First-principles data

2H-SiGe
functional: PBEsol
bulk modulus: 81 GPa

In₂PAs in P3m1
functional: GFN1-xTB (tight binding)
volume: 27.2 Å³/atom